Computed values

Formula, Space group, Case, Method, IP [eV]
(11-20) ordered AlP0.5As0.25Sb0.25 surface, "R3m, No. 160", 10.1 Å thick layer, PBEsol+D3(BJ), 4.92
InGaAl2P4, P3m1, "(11-20) surface, 9.8 Å film", GGA-PBE, 5.41
(11-20) w-BN surface, -, 7.7 Å thick layer, LDA, 6.85
Ba6SiGeI4, Fdd2, "(010) surface, 7.1 Å film", GGA-PBE, 2.59